Calculated properties

Hf8O13 [R-3], +1.6% biaxial strain in the (10-10) plane | DFT (PBE) | volume: 14.4 Å³ per atom
NbMoN₂ [P6̄m2] | MACE-MPA-0 (machine-learned potential) | volume: 10.4 Å³ per atom
InGaAlP3 [Cm], -1% uniaxial strain along [010] | GFN1-xTB (tight binding) | volume: 23.0 Å³ per atom
WMoGe2Si2 [Amm2], +1% biaxial strain in the (001) plane | r2SCAN meta-GGA | volume: 14.4 Å³ per atom
Cs₂TiCl₃Br₃ [R3m], at 3 GPa | DFT (PBEsol) | volume: 27.0 Å³ per atom
tetragonal Ruddlesden-Popper Sr₃Hf₂O₇ | DFT (PBE) | volume: 14.9 Å³ per atom
Cs2ClBr [P4/mmm], -1.5% biaxial strain in the (001) plane | PBEsol+D3(BJ) | volume: 33.3 Å³ per atom
WMo₅N₆ [C2/m] | DFT (PBE) | volume: 10.1 Å³ per atom